First-principles data

rhombohedral ordered In0.5Ga0.5F3 (R-3, No. 148) by GAM (remark: doubtful: it includes the strain energy of another functional's geometry) → enthalpy of formation -2.70 eV per atom
Mg3Y3Zn2Al, (10-10)-oriented film, about 13 Å thick (on the ordered crystal's own axes), with La for the outermost Y by HSE06 hybrid DFT → DOS near E_F (about ±0.2 eV) 0.439 states/eV per atom